{"formula": "one silver atom incorporated on the nickel sublattice of NiSi at 4.0 Å below the Ni/Si-terminated (111) face", "case": "axes b < a < c", "xc": "rev-vdW-DF2", "remark": "this method missed its lab check on pure metals", "substitution energy of Ag for Ni relative to solid Ag and ferromagnetic bulk Ni [eV]": 2.30}
{"formula": "substitutional B at a site 3.7 Å below the Cu(110) surface", "xc": "RPBE on rescaled rev-vdW-DF2 geometries", "remark": "the same calculation in rev-vdW-DF2 missed its lab check on pure metals; a whole plane shifted sideways, so it may depend on the slab's size", "E_subst for B replacing Cu, with μ(B) = E(BH3, gas) − (3/2)E(H2, gas) and μ(Cu) = E(solid Cu) per atom [eV]": 0.99}
{"formula": "Zr in place of one Si atom 4.4 Å below the Si-terminated tetragonal MoSi2(112) surface", "xc": "rev-vdW-DF2", "remark": "this method missed its lab check on pure metals", "E_f(Zr_Si) with respect to solid Zr and Si [eV]": 1.22}
{"formula": "one fluorine atom incorporated on the aluminum sublattice of RhAl at 4.3 Å below the Al/Rh-terminated (110) face", "xc": "BEEF-vdW on rescaled rev-vdW-DF2 geometries", "remark": "the same calculation in rev-vdW-DF2 missed its lab check on pure metals", "formation energy of substitutional F on the Al site relative to HF(g) − 1/2 H2(g) and Al(s) [eV]": 4.80}
{"formula": "one Br-for-Si substitution 3.2 Å deep in Mo3Si(110) with Si termination", "xc": "rev-vdW-DF2", "remark": "this method missed its lab check on pure metals", "formation energy of substitutional Br on the Si site relative to HBr(g) − 1/2 H2(g) and Si(s) [eV]": 5.03}
{"formula": "F in place of one Si atom 1.9 Å below the Si-terminated TaSi2(10-12) surface", "case": "F relaxes off the site", "xc": "rev-vdW-DF2", "remark": "this method missed its lab check on pure metals", "formation energy of substitutional F on the Si site relative to HF(g) − 1/2 H2(g) and Si(s) [eV]": 1.56, "ΔE_seg (this site minus the equivalent site at 4.2 Å depth) [eV]": -1.39}
{"formula": "C_Si defect in the topmost plane of the Si-terminated (111) surface of CoSi2", "xc": "RPBE on rescaled rev-vdW-DF2 geometries", "remark": "the same calculation in rev-vdW-DF2 missed its lab check on pure metals; the thin clean slab is slightly more stable with its upper planes slid", "E_sub (C from CH4(g) − 2 H2(g), Si to Si(s)) [eV]": 3.86}
{"formula": "one Ru-for-Si substitution 1.9 Å deep in PtSi(011) with Si termination", "case": "axes b < a < c, Ru relaxes off the site", "xc": "r²SCAN+rVV10 on rescaled rev-vdW-DF2 geometries", "remark": "the same calculation in rev-vdW-DF2 missed its lab check on pure metals; a whole plane shifted sideways, so it may depend on the slab's size; metastable, as a structure with a displaced host atom lies lower", "E_f(Ru_Si) with respect to solid Ru and Si [eV]": 2.29, "ΔE_seg (this site minus the equivalent site at 5.1 Å depth) [eV]": -0.35}